[ωB97X-D3(BJ)] gas-phase abstraction Cu(dmap)_2 + OH → Cu(CH3N(CH2)CH2CH(CH3)O)(dmap) + H2O, dmap = 1-dimethylamino-2-propoxide, dmap: 1-dimethylamino-2-propoxide: Hirshfeld charge of Cu in the first product = 0.50 e, new O–H bond length in the second product = 0.96 Å, O–H Mayer bond order in the second product (new bond) = 1.00, Hirshfeld partial charge q(O) in the second product = -0.33 e